Computed values

Hf3Zr3Ge2N (space group P31m), 1 + 1 superlattice | PET-MAD-S 1.6 (machine-learned potential) | E_form: -0.56 eV per atom
ZnAlAu (space group P4/nmm, tetragonal), 1 + 1 superlattice | rSCAN | calculated E_gap: 0.00 eV
ordered Mg₂Zn₁.₅Cd₁.₅Co (space group R3̄m, rhombohedral), 2 + 2 superlattice | PBEsol | density of states N(E) averaged over approximately EF ± 0.4 eV: 0.531 states/eV per atom | spin polarization near the Fermi level: -15.38 %
BiSc₃SeS (space group Pmmn, orthorhombic), 2 + 2 superlattice | PBEsol | volume: 21.0 Å^3/atom
MoV4 (space group I4/m) | LDA | density of states N(E) averaged over approximately EF ± 0.4 eV: 1.356 states/eV per atom
1T-hafnium(IV) sulfide | r2SCAN+D3(BJ) | mh* (harmonic average over directions): 0.785 m_0
Ni₂PtCuCo₂Si₆ (space group Pm, monoclinic), 1 + 1 superlattice | LDA | calculated E_gap: 0.00 eV
Fe2Pt2NiAuCu2 (space group P-4m2), 2 + 2 superlattice | PBEsol | net magnetization: 0.94 μB/atom
Ru₃WTa₄ (space group P4/mmm, tetragonal) | r²SCAN | volume: 16.0 Å^3/atom
HfSSe, sheet, two layers, turned 180°, Se over S | PBEsol | ionization potential: 5.92 eV
Ba2Sr2Hg3Ga (space group Pmm2), 1 + 1 superlattice | r²SCAN | density of states N(E) averaged over approximately EF ± 0.4 eV: 0.802 states/eV per atom
Au₂KAs (space group I4̄2d, tetragonal) | WC | calculated E_gap: 0.58 eV
GaTiSc (space group P4/nmm, tetragonal) | PET-OMat-S (machine-learned potential) | E_form: -0.43 eV per atom
TmNaS₂ (space group R3̄m, rhombohedral) | rMS-RPBEl | density of states N(E) averaged over approximately EF ± 0.4 eV: 0.802 states/eV per atom | spin polarization near the Fermi level: -89.12 % | highest spin moment of any atom: 1.776 μB
PtNiPd₂Si₂ (space group Pmm2, orthorhombic), 3 + 3 superlattice | AM05 | density of states N(E) averaged over approximately EF ± 0.4 eV: 0.215 states/eV per atom
Ni₂MgSrSi₂ (space group P3̄m1, trigonal) | SevenNet-0 (machine-learned potential) | E_form: -0.50 eV per atom